At the LAK on r2SCAN geometries level, a Zn atom (neighbours O at 1.85, 1.88 and 1.89 Å; nearest metal Zn at 2.73 Å; 2.55 Å from the defect) at an O vacancy with two H 3.0 Å away (charge +1; as H2; the missing O was bonded to 1 Ga and 2 Zn; the metals nearest to the vacant site are Ga at 1.8 Å, Zn at 2.6 Å, Zn at 2.8 Å, In at 3.1 Å and Ga at 3.7 Å) in amorphous InGaZnO4 with a low mass density of 4.75 g cm⁻³ (remark: a learned potential made the glass; the structure isn't a minimum in HSE06; this form is never the stable one in HSE06) shows a net s spin on the atom (in its PAW sphere) of -0.002 electrons, a net p spin on the atom (in its PAW sphere) of 0.002 electrons and a net d spin on the atom (in its PAW sphere) of 0.009 electrons.
At the HSE06 on r2SCAN geometries level, an In atom (neighbours O at 2.10, 2.12, 2.23, 2.24 and 2.26 Å; nearest metal Ga at 3.11 Å; 1.98 Å from the defect) at an O vacancy with one H 3.6 Å away (charge 0; as H on metal; the missing O was bonded to 1 In, 1 Ga and 2 Zn; the metals nearest to the vacant site are In at 2.0 Å, In at 2.0 Å, Zn at 2.1 Å, Ga at 2.6 Å and Zn at 3.3 Å) in a-In–Ga–Zn–O with cation ratio In:Ga:Zn = 1:1:2 (remark: a learned potential made the glass; it may ionize in a larger cell; this form is never the stable one in HSE06) shows a net s spin on the atom (in its PAW sphere) of 0.053 electrons, a net p spin on the atom (in its PAW sphere) of 0.031 electrons and a net d spin on the atom (in its PAW sphere) of 0.010 electrons.
At the LAK on r2SCAN geometries level, a Zn atom (neighbours O at 1.90, 2.02 and 2.27 Å; H at 1.62 Å; nearest metal Ga at 2.82 Å; 1.62 Å from the defect) at an O vacancy with one H 2.4 Å away (charge 0; as H on metal; the missing O was bonded to 1 Ga and 2 Zn; the metals nearest to the vacant site are Zn at 1.6 Å, Ga at 1.8 Å, Ga at 2.7 Å, Zn at 2.9 Å and Zn at 3.4 Å) in a-In–Ga–Zn–O with cation ratio In:Ga:Zn = 1:3:6 (remark: a learned potential made the glass; this form is never the stable one in HSE06) shows a net s spin on the atom (in its PAW sphere) of 0.004 electrons, a net p spin on the atom (in its PAW sphere) of 0.004 electrons and a net d spin on the atom (in its PAW sphere) of 0.002 electrons.
According to HSE06 on r2SCAN geometries, a Zn atom (neighbours O at 1.92, 1.94, 1.95 and 1.98 Å; nearest metal Zn at 2.90 Å; 4.97 Å from the defect) at an O vacancy holding one H (charge 0; as H on metal; the missing O was bonded to 1 Ga and 2 Zn; nearest metals Zn at 1.6 Å, Ga at 1.9 Å, Zn at 1.9 Å, Zn at 3.1 Å and Zn at 3.5 Å) in amorphous Ga-Zn oxide (Ga:Zn = 1:5) (remark: a learned potential made the glass; it may ionize in a larger cell; this form is never the stable one in HSE06) has a net s spin on the atom (in its PAW sphere) of 0.003 electrons, a net p spin on the atom (in its PAW sphere) of 0.004 electrons and a net d spin on the atom (in its PAW sphere) of 0.002 electrons.
According to DFT-r2SCAN, an O atom (neighbours Zn at 1.96 Å (which has 4 O), Zn at 2.13 Å (4 O), In at 2.17 Å (5 O), In at 2.30 Å (4 O); 2.91 Å from the defect) at an O vacancy with one H 2.4 Å away (charge 0; as H on metal; the missing O was bonded to 2 In and 2 Zn; the metals nearest to the vacant site are In at 1.8 Å, In at 2.0 Å, In at 2.5 Å, Zn at 2.5 Å and Zn at 2.8 Å) in a-In–Ga–Zn–O with cation ratio In:Ga:Zn = 5:1:6 (remark: a learned potential made the glass; it may ionize in a larger cell; this form is never the stable one in HSE06) has a net s spin on the atom (in its PAW sphere) of 0.007 electrons and a net p spin on the atom (in its PAW sphere) of 0.049 electrons.